Calculated properties

[CHGNet 0.3.0 (machine-learned potential)] CsK3Cl4 [Pm-3m], +1.6% biaxial strain in the (001) plane: wavenumber of the lowest-lying optical phonon at the Brillouin zone centre (negative if imaginary) = 26.93 cm⁻¹
[EAM (force field)] Ru, biaxial ε_∥ = +2.25%, (0001) plane: wavenumber of the lowest-lying optical phonon at the Brillouin zone centre (negative if imaginary) = 194.4 cm⁻¹
[PET-OMAD-S (machine-learned potential)] ordered ZnSe0.75Te0.25 [Cm]: wavenumber of the lowest-lying optical phonon at the Brillouin zone centre (negative if imaginary) = 45.52 cm⁻¹
[SevenNet-l3i5 (machine-learned potential)] TaVS5 [I4mm]: wavenumber of the lowest-lying optical phonon at the Brillouin zone centre (negative if imaginary) = -152.6 cm⁻¹